Calculated properties

When W on C's site in C (space group Fd-3m) (charge +1, spin 1/2, about D2d symmetry, nucleus: C with 4 C at 1.52 to 1.55 Å, 3.94 Å from the atom with the most spin, mean of 8 alike) is calculated with HSE06 hybrid DFT, the ¹³C Fermi contact term a is 2.12 MHz, the ¹³C anisotropic hyperfine parameter b (A∥ = a + 2b) is 0.55 MHz, the N↑ − N↓ in the atom's Voronoi cell is 0.003 electrons and the p-orbital spin population in the atom's PAW sphere is 0.001 electrons. When the carbon–boron complex (C_Si–B_Si) in 4H-SiC (4H polytype, charge 0, spin 1/2, on the quasi-cubic site of Si and the quasi-cubic site of Si, about C1 symmetry, nucleus: C with 1 C at 1.57 Å and 2 Si at 1.90 to 1.92 Å, with the most spin) is calculated with r2SCAN on HSE06 geometries (remark: in a test radical the isotropic part was over 25% off the all-electron value), the ¹³C Fermi contact term a is 148 MHz and the ¹³C anisotropic hyperfine parameter b (A∥ = a + 2b) is 62.5 MHz.